Simulation summary

Calculations on In2O3 (indium(III) oxide) [C2/m, monoclinic] with mBJ yield a calculated band gap of 2.9 eV. When In2O3 (cubic, Ia-3) is measured, the band gap is 2.6 eV (indirect, forbidden).
With r²SCAN+D3(BJ)-ATM, we obtain for Ge substituting for As (site 1 of 2) in Al3PAs2 [P63mc] (1 in 16) a substitution energy of 2.1 eV.
Calculations on K substituting for Ba in BaTeSe2 [P4mm] (1 in 8) with r²SCAN+SOC yield a N(E) within ~0.4 eV of EF of 0.246 states/eV per atom.
With DFT (PBEsol), we obtain for an As(Sb) center in Pd6SiSb2 [P31m, trigonal] (site fraction 1/12) a N(E) within ~0.4 eV of EF of 0.329 states/eV per atom.
Calculations on Ti2TaMoS8 [Imm2, orthorhombic] with r²SCAN+D3(BJ) yield a lattice parameter along the a axis of 3.289 Å, a b lattice parameter of 24.25 Å and a c of 5.702 Å.
Calculations on Li substituting for Au in Mg2AuGa2 [C2/m] (1 in 6) with PET-OMAD-S (machine-learned potential) yield a substitution energy of 0.8 eV.
With DFT (PBEsol), we obtain for BaZnO2 (barium zincate) [P3121, trigonal] a directional harmonic mean hole mass ⟨1/mh*⟩⁻¹ of 2.335 mₑ, a Voigt–Reuss–Hill shear modulus of 34.47 GPa, a VRH Young's modulus of 92.07 GPa, an elastic stiffness coefficient c11 of 138.0 GPa, an elastic stiffness coefficient c12 of 76.79 GPa and an elastic stiffness coefficient c13 of 70.07 GPa.
With AM05, we obtain for a V(Ni)[0] center in La2CoNiN [P4/mmm, tetragonal] (30-atom host supercell) a N(E) within ~0.4 eV of EF of 0.680 states/eV per atom.